{"formula": "cadmium iodide (CdI₂)", "case": "substitutional Al on the Cd site (AlCd) in a sheet, doped with 25% aluminum, biaxially strained in-plane by +2.25%", "xc": "PBEsol", "vertical height h between the lowest and highest atoms [angstrom]": 3.316, "average bond length at the dopant site (6 nearest neighbors) [angstrom]": 2.974, "relative variation of the area per atom [%]": 0.000}
{"formula": "TaSnSe₄", "sg": "No. 10", "case": "atomically thin sheet, 1 monolayer", "xc": "PBE+D3(BJ)", "vertical height h between the lowest and highest atoms [angstrom]": 3.151, "unit cell dimension a [angstrom]": 3.624, "length of lattice vector b [angstrom]": 6.750}
{"formula": "H2CrO2", "sg": "Cmc21", "case": "sheet, 1 layer", "xc": "r²SCAN+rVV10", "remark": "not the ground state", "vertical height h between the lowest and highest atoms [angstrom]": 6.139, "unit cell dimension a [angstrom]": 3.063, "length of lattice vector b [angstrom]": 5.304}
{"formula": "hafnium nitride bromide (HfNBr)", "case": "neutral N vacancy defect (VN) in a sheet, calculated in a cell of 24 atoms", "xc": "PBEsol", "vertical height h between the lowest and highest atoms [angstrom]": 5.829, "average displacement of first-nearest-neighbor atoms away from the defect site [angstrom]": 0.045, "greatest distance moved by any host atom [angstrom]": 0.102}
{"formula": "B₂S₂Te", "case": "neutral Te vacancy defect (VTe) in a sheet, calculated in a cell of 35 atoms", "xc": "PBE", "vertical height h between the lowest and highest atoms [angstrom]": 6.460, "average displacement of first-nearest-neighbor atoms away from the defect site [angstrom]": -0.055, "greatest distance moved by any host atom [angstrom]": 0.184}
{"formula": "potassium hexafluorosilicate (K₂SiF₆)", "case": "slab cut parallel to the (110) plane, approx. thickness 12 Å, H instead of the outermost F", "xc": "PBE", "vertical height h between the lowest and highest atoms [angstrom]": 11.03, "separation between a replacement atom and the closest atom in the rest of the thin film [angstrom]": 1.542}
{"formula": "Zr₂S₂SeTe", "case": "neutral S vacancy defect (VS) (site 2 of 2) in a sheet, calculated in a cell of 36 atoms", "xc": "PBE", "vertical height h between the lowest and highest atoms [angstrom]": 3.383, "average displacement of first-nearest-neighbor atoms away from the defect site [angstrom]": 0.455, "greatest distance moved by any host atom [angstrom]": 0.465}
{"formula": "HfSTe", "case": "neutral S-on-Te antisite defect (STe) in a sheet, +2% in-plane biaxial strain, 36-atom supercell", "xc": "PBE", "vertical height h between the lowest and highest atoms [angstrom]": 3.192, "average displacement of first-nearest-neighbor atoms away from the defect site [angstrom]": -0.039, "greatest distance moved by any host atom [angstrom]": 0.068}
{"formula": "Bi₂InSbTe₆", "case": "neutral Te vacancy defect (VTe) (next to 4 Bi, 1 In and 1 Sb) in a sheet, calculated in a cell of 20 atoms", "xc": "r2SCAN", "vertical height h between the lowest and highest atoms [angstrom]": 7.353, "average displacement of first-nearest-neighbor atoms away from the defect site [angstrom]": -0.109, "greatest distance moved by any host atom [angstrom]": 0.343}
{"formula": "platinum diselenide (PtSe₂)", "case": "substitutional Bi on the Pt site (BiPt) in a sheet, 8.33% Bi substitution", "xc": "PBE", "vertical height h between the lowest and highest atoms [angstrom]": 2.910, "average bond length at the dopant site (6 nearest neighbors) [angstrom]": 2.844, "relative variation of the area per atom [%]": 0.954}
{"formula": "Sc₂SeTe₂", "case": "neutral Te vacancy defect (VTe) in a sheet, calculated in a cell of 35 atoms", "xc": "PBE", "vertical height h between the lowest and highest atoms [angstrom]": 6.696, "average displacement of first-nearest-neighbor atoms away from the defect site [angstrom]": 0.333, "greatest distance moved by any host atom [angstrom]": 0.333}
{"formula": "SnBiSbS₄", "case": "neutral S vacancy defect (VS) (next to 3 Bi) in a sheet, calculated in a cell of 28 atoms", "xc": "PBEsol", "vertical height h between the lowest and highest atoms [angstrom]": 9.784, "average displacement of first-nearest-neighbor atoms away from the defect site [angstrom]": -0.058, "greatest distance moved by any host atom [angstrom]": 0.109}
{"formula": "bismuth telluroiodide (BiTeI)", "case": "substitutional Si on the Bi site (SiBi) in a sheet, doped with 25% silicon, biaxially strained in-plane by +0.75%", "xc": "PBE", "vertical height h between the lowest and highest atoms [angstrom]": 3.724, "average bond length at the dopant site (6 nearest neighbors) [angstrom]": 3.036, "relative variation of the area per atom [%]": 0.000}
{"formula": "Mg₂H₂O₃", "sg": "No. 164", "case": "atomically thin sheet, 1 monolayer", "xc": "PBE+D3(BJ)", "vertical height h between the lowest and highest atoms [angstrom]": 6.465, "unit cell dimension a [angstrom]": 3.066}
{"formula": "Hf₄SeS₃Te₄", "case": "neutral Se-on-Te antisite defect (SeTe) (site 1 of 2) in a sheet, calculated in a cell of 36 atoms", "xc": "PBEsol", "vertical height h between the lowest and highest atoms [angstrom]": 3.432, "average displacement of first-nearest-neighbor atoms away from the defect site [angstrom]": -0.025, "greatest distance moved by any host atom [angstrom]": 0.039}
{"formula": "HAlO₂", "case": "neutral O vacancy defect (VO) (4-fold site) in a sheet, calculated in a cell of 32 atoms", "xc": "PBEsol", "vertical height h between the lowest and highest atoms [angstrom]": 5.342, "average displacement of first-nearest-neighbor atoms away from the defect site [angstrom]": -0.033, "greatest distance moved by any host atom [angstrom]": 0.114}
{"formula": "PdAu", "case": "slab cut parallel to the (11-20) plane, approx. thickness 8 Å, Ag instead of the outermost Au", "xc": "PBEsol", "remark": "doubtful", "vertical height h between the lowest and highest atoms [angstrom]": 7.074}
{"formula": "Hf₂SnS₆", "case": "neutral S vacancy defect (VS) (next to 1 Hf and 2 Sn) in a sheet, calculated in a cell of 27 atoms", "xc": "PBEsol", "vertical height h between the lowest and highest atoms [angstrom]": 3.335, "average displacement of first-nearest-neighbor atoms away from the defect site [angstrom]": 0.094, "greatest distance moved by any host atom [angstrom]": 0.501}
{"formula": "CoCrS2Br2", "case": "neutral Br-on-S antisite (site 2 of 2) in a sheet, 36-atom cell", "xc": "PBEsol", "vertical height h between the lowest and highest atoms [angstrom]": 5.549, "average displacement of first-nearest-neighbor atoms away from the defect site [angstrom]": 0.085, "greatest distance moved by any host atom [angstrom]": 0.201}
{"formula": "MnSnH₃", "sg": "No. 63", "case": "atomically thin sheet, 1 monolayer", "xc": "PBE+D3(BJ)", "vertical height h between the lowest and highest atoms [angstrom]": 5.591, "unit cell dimension a [angstrom]": 2.953, "length of lattice vector b [angstrom]": 4.343}
{"formula": "molybdenum diselenide (MoSe₂)", "case": "substitutional vanadium on the Mo site in a sheet, 25% V substitution", "xc": "r2SCAN", "vertical height h between the lowest and highest atoms [angstrom]": 3.349, "average bond length at the dopant site (6 nearest neighbors) [angstrom]": 2.491, "relative variation of the area per atom [%]": 0.561}
{"formula": "Ge4SSe3", "case": "neutral Se vacancy (site 2 of 3) in a sheet, 32-atom cell", "xc": "PBEsol", "vertical height h between the lowest and highest atoms [angstrom]": 2.682, "average displacement of first-nearest-neighbor atoms away from the defect site [angstrom]": -0.222, "greatest distance moved by any host atom [angstrom]": 0.580}
{"formula": "P", "case": "Sb substituting for P in a sheet, under +0.8% of biaxial strain in its plane, 12.5% Sb", "xc": "PBE", "vertical height h between the lowest and highest atoms [angstrom]": 2.588, "average bond length at the dopant site (3 nearest neighbors) [angstrom]": 2.559, "relative variation of the area per atom [%]": 0.000}
{"formula": "ReMoW₂S₈", "case": "neutral W vacancy defect (VW) in a sheet, calculated in a cell of 36 atoms", "xc": "PBEsol", "vertical height h between the lowest and highest atoms [angstrom]": 3.143, "average displacement of first-nearest-neighbor atoms away from the defect site [angstrom]": 0.012, "greatest distance moved by any host atom [angstrom]": 0.182}
{"formula": "SnO2", "case": "P substituting for O in a sheet, 12.5% P", "xc": "r2SCAN", "vertical height h between the lowest and highest atoms [angstrom]": 2.822, "relative variation of the area per atom [%]": 2.661}
{"formula": "WSSe", "case": "neutral S-on-W antisite defect (SW) in a sheet, calculated in a cell of 36 atoms", "xc": "PBE", "vertical height h between the lowest and highest atoms [angstrom]": 3.391, "average displacement of first-nearest-neighbor atoms away from the defect site [angstrom]": 0.073, "greatest distance moved by any host atom [angstrom]": 0.186}
{"formula": "TiSSe", "case": "substitutional Br on the Se site (BrSe) in a sheet, 8.33% Br substitution", "xc": "PBEsol", "vertical height h between the lowest and highest atoms [angstrom]": 3.025, "average bond length at the dopant site (3 nearest neighbors) [angstrom]": 2.665, "relative variation of the area per atom [%]": 0.357}
{"formula": "Zn2PI", "case": "neutral I vacancy in a sheet, 36-atom cell", "xc": "PBE", "vertical height h between the lowest and highest atoms [angstrom]": 4.019, "average displacement of first-nearest-neighbor atoms away from the defect site [angstrom]": -0.632, "greatest distance moved by any host atom [angstrom]": 0.790}
{"formula": "SnCuO2", "case": "Sb substituting for Cu in a sheet, 11.1% Sb", "xc": "LDA", "vertical height h between the lowest and highest atoms [angstrom]": 2.364, "average bond length at the dopant site (4 nearest neighbors) [angstrom]": 2.073, "relative variation of the area per atom [%]": 0.576}
{"formula": "Sb₂SeTe₂", "case": "neutral Te-on-Se antisite defect (TeSe) in a sheet, calculated in a cell of 35 atoms", "xc": "PBEsol", "vertical height h between the lowest and highest atoms [angstrom]": 7.509, "average displacement of first-nearest-neighbor atoms away from the defect site [angstrom]": 0.034, "greatest distance moved by any host atom [angstrom]": 0.051}